Simulation summary

| Crystal | Case | Functional | Remark | ²H NMR quadrupolar coupling parameter C_Q [MHz] | Electric field gradient asymmetry parameter |
|---|---|---|---|---|---|
| amorphous multicomponent oxide with In, Ga and Zn cations in a mole ratio of 1:3:2 | H atom (neighbours Ga at 1.58 Å (which has 4 O), Zn at 2.08 Å (4 O); nearest O at 2.70 and 2.70 Å) at an O vacancy with one H 3.6 Å away (charge -1; as H on metal; the missing O was bonded to 1 Ga and 3 Zn; the metals nearest to the vacant site are Zn at 1.2 Å, Ga at 1.6 Å, Zn at 2.4 Å, Ga at 3.0 Å and Ga at 3.5 Å) | HSE06 on r2SCAN geometries | such values missed their lab check, which had only other elements; a learned potential made the glass; metals trap two of the electrons, and in HSE06 such forms are almost never as stable as charge +1 | 0.079 | 0.10 |
| amorphous Ga-Zn oxide (Ga:Zn = 1:2) | H atom (of a hydroxyl; nearest O at 0.979 and 2.01 Å; its O has Ga at 2.04 Å (which has 5 O), Zn at 2.08 Å (4 O)) at interstitial H (charge +1; as a hydroxyl; nearest metals Ga at 2.4 Å, Zn at 2.5 Å, Zn at 2.6 Å, Zn at 2.8 Å and Ga at 2.9 Å) | LAK on r2SCAN geometries | such values missed their lab check, which had only other elements; a learned potential made the glass; includes a lasting rearrangement of the glass | 0.253 | 0.07 |
| amorphous In-Ga oxide (In:Ga = 1:2) | H atom (neighbours Ga at 1.78 Å (which has 4 O), In at 1.95 Å (4 O); nearest O at 2.36 and 2.39 Å) at interstitial H (charge -1; as H on metal; nearest metals Ga at 1.8 Å, In at 2.0 Å, In at 2.7 Å, Ga at 3.2 Å and In at 3.4 Å) | HSE06 on r2SCAN geometries | such values missed their lab check, which had only other elements; a learned potential made the glass; usually not the lowest form at this charge | -0.036 | 0.88 |
| amorphous multicomponent oxide with In, Ga and Zn cations in a mole ratio of 1:3:6 | H atom (of a hydroxyl; nearest O at 0.971 and 2.50 Å; its O has Zn at 1.99 Å (which has 4 O), Zn at 2.01 Å (4 O), Zn at 2.04 Å (4 O)) at interstitial H (charge +1; as a hydroxyl; nearest metals Zn at 2.5 Å, Zn at 2.5 Å, Zn at 2.6 Å, Ga at 3.1 Å and In at 3.6 Å) | LAK on r2SCAN geometries | such values missed their lab check, which had only other elements; a learned potential made the glass; includes a lasting rearrangement of the glass | 0.283 | 0.03 |
| gallium zinc oxide (amorphous, 5 Ga per 1 Zn) | H atom (of a hydroxyl; nearest O at 0.994 and 1.62 Å; its O has Ga at 1.87 Å (which has 5 O), Ga at 1.94 Å (5 O)) at interstitial H (charge +1; as a hydroxyl; nearest metals Ga at 2.4 Å, Ga at 2.4 Å, Ga at 2.6 Å, Zn at 2.7 Å and Zn at 3.1 Å) | HSE06 on r2SCAN geometries | such values missed their lab check, which had only other elements; a learned potential made the glass | 0.200 | 0.16 |
| amorphous multicomponent oxide with In, Ga and Zn cations in a mole ratio of 3:1:1 | H atom (of a hydroxyl; nearest O at 1.031 and 1.44 Å; its O has Zn at 2.01 Å (which has 4 O), Zn at 2.13 Å (4 O), In at 2.28 Å (5 O)) at interstitial H (charge -1; as a hydroxyl; nearest metals Zn at 2.3 Å, In at 2.5 Å, Zn at 2.5 Å, In at 2.7 Å and In at 3.0 Å) | HSE06 on r2SCAN geometries | such values missed their lab check, which had only other elements; a learned potential made the glass; metals trap two of the electrons, and in HSE06 such forms are almost never as stable as charge +1 | 0.133 | 0.12 |
| indium gallium oxide (amorphous, 1 In per 5 Ga) | H atom (neighbours Ga at 1.67 Å (which has 4 O), Ga at 1.90 Å (4 O); nearest O at 2.28 and 2.36 Å) at an O vacancy holding two H (charge 0; as two H on metals; the missing O was bonded to 3 Ga; nearest metals Ga at 2.0 Å, Ga at 2.1 Å, Ga at 2.5 Å, Ga at 3.4 Å and In at 3.5 Å) | LAK on r2SCAN geometries | such values missed their lab check, which had only other elements; a learned potential made the glass | 0.049 | 0.62 |
| non-crystalline InGaZnO4 formed by cooling at 3 kelvin per picosecond | H atom (neighbours Zn at 1.87 Å (which has 3 O), In at 1.94 Å (5 O); nearest O at 2.64 and 2.66 Å) at an O vacancy holding one H (charge +1; as H on metal; the missing O was bonded to 2 In and 2 Zn; nearest metals Zn at 1.9 Å, In at 2.0 Å, Zn at 2.3 Å, In at 2.4 Å and Ga at 3.4 Å) | LAK on r2SCAN geometries | such values missed their lab check, which had only other elements; a learned potential made the glass | 0.049 | 0.18 |